Simulation summary

The (001) surface plane of Zn$_{2}$Fe in I4$_{1}$/amd, No. 141 (10.9 Å film) was studied in DFT (PBEsol), where its mean distance to the nearest neighbour equals 2.534 Å, its distance between the film's outermost nuclei equals 9.437 Å and its shortest distance between two atoms equals 2.487 Å.

The (010) surface plane of IrRuO$_{4}$ in Cmmm, No. 65 (9.5 Å film) was studied in DFT-LDA, where its calculated band gap equals 0.00 eV.

Within DFT (r2SCAN), a (010)-oriented slab of Zn$_{6}$HfSc$_{5}$ (about 14 Å thick ({110} on the underlying cubic axes)) is found to have a work function of 3.87 eV.

Within HSE06+D3(BJ), the (110) surface of RbKBrI in P4/mmm (13.8 Å film) is found to have a calculated smallest direct gap of 5.083 eV.

MgSO$_{4}$ (magnesium sulfate) in I4$_{1}$/amd, No. 141 was studied in r²SCAN+rVV10, where its formation energy equals -2.13 eV per atom. As measured, MgSO4 (phase not stated) has a formation enthalpy of -1278 kJ/mol (298 K).

Neutral Pb$_\text{i}$ in Pb$_{4}$CaS$_{5}$ in I4/m, No. 87 (30-atom cell, from the pure elements) was studied in AM05 (remark: doubtful: it includes the strain energy of another functional's geometry), where its formation energy equals 2.69 eV.

ordered Al$_{0.875}$In$_{0.125}$P in P$\bar{3}$m1, No. 164 was studied in PET-OMat-S (machine-learned potential), where its shear modulus (Hill average) equals 29.99 GPa, its Young's modulus (Hill average) equals 81.21 GPa, its highest zone-centre vibration of the computed cell equals 394.3 cm⁻¹, its energy of mixing from AlP and InP in the P63/mmc structure equals 28.47 meV/atom, its Poisson's ratio (Hill average) equals 0.354 and its longitudinal speed of sound in a polycrystal equals 6.258 km/s.

A (110) film of Sr2Sn2Bi (about 9 Å thick (on the ordered crystal's own axes)) was studied in DFT (r2SCAN), where its density of states within about 0.2 eV of the Fermi level equals 0.564 states/eV per atom.

Sc6AlN7 in R-3 was studied in DFT (r2SCAN), where its lattice constant a equals 8.314 Å and its lattice constant c equals 7.700 Å.

Cu$_\text{Zn}$ (next to 4 Ir and 4 Zn) in Zn$_{2}$IrTa in F$\bar{4}$3m, No. 216 (1 in 16) was studied in DFT-LDA (remark: doubtful: it includes the strain energy of another functional's geometry), where its substitution energy equals 0.52 eV.

Pb$_\text{Ga}$ in ordered Zr$_{2}$Ga$_{0.5}$Al$_{0.5}$ in P4/mcc, No. 124 (1 in 4) was studied in DFT-LDA, where its density of states within about 0.4 eV of the Fermi level equals 1.113 states/eV per atom.

HfNbTi3C5 in I4mm was studied in DFT (r2SCAN), where its lattice constant a equals 3.141 Å and its lattice constant c equals 22.07 Å.

Within vdW-DF2, an isolated sheet of HfTeSe$_{4}$ in P2/m, No. 10 (2 layers) (remark: doubtful) is found to have a hole mass (harmonic mean over directions) of 0.445 m_e.

The (100) surface plane of ZnNi$_{4}$O$_{5}$ in C2/m, No. 12 (12.8 Å film) was studied in DFT (PBEsol) (remark: not the ground state; doubtful), where its spin polarisation near the Fermi level equals -37.79 % and its largest spin moment on one atom equals 1.373 μB.

The point defect Mn_Fe in PtFeZr2Sb2 in I-42d, #122 (1 in 4) was studied in BLYP (remark: doubtful: it includes the strain energy of another functional's geometry), where its substitution energy equals 0.48 eV.

The (110) surface of IrCoCuAl in F-43m (4.1 Å film) was studied in hybrid DFT (HSE06), where its magnetic moment equals 0.52 μB per atom.

A (101)-oriented slab of PdPt$_{4}$Fe (about 11 Å thick, with Au for the outermost Pt) was studied in DFT (PBEsol), where its density of states within about 0.2 eV of the Fermi level equals 1.203 states/eV per atom, its spin polarisation near the Fermi level equals -5.64 % and its largest spin moment on one atom equals 3.063 μB.

Ga$_{4}$InAu$_{3}$Ca$_{2}$ in P$\bar{4}$m2, No. 115 was studied in DFT (r2SCAN), where its formation energy equals -0.57 eV per atom.

Within vdW-DF-cx, RuFeIrSi in F-43m is found to have a density of states within about 0.2 eV of the Fermi level of 0.703 states/eV per atom, a mean Fermi velocity of 2.611 10⁵ m/s, a spin polarisation near the Fermi level of -57.35 % and a largest spin moment on one atom of 3.042 μB.

Within DFT (PBEsol), the (010) surface plane of CuLaSrSe$_{3}$ in P2$_{1}$/m, No. 11 (4.1 Å film) is found to have a surface energy of 0.57 J/m².

Neutral As$_\text{N}$ in GaIn$_{3}$N$_{2}$As$_{2}$ in Cmm2, No. 35 (32-atom cell, from the pure elements) was studied in DFT-LDA (remark: doubtful: it includes the strain energy of another functional's geometry), where its formation energy equals -0.81 eV.

Within hybrid DFT (HSE06), an isolated sheet of LaH$_{2}$Cl is found to have an ionization energy of 6.65 eV.

Within hybrid DFT (HSE06), TaSiGe in P3$_{1}$12, No. 151 is found to have a bulk modulus of 184 GPa.

Within TM, an isolated sheet of InSrBF$_{6}$ in P1, No. 1 (2 layers) is found to have a calculated smallest direct gap of 2.066 eV.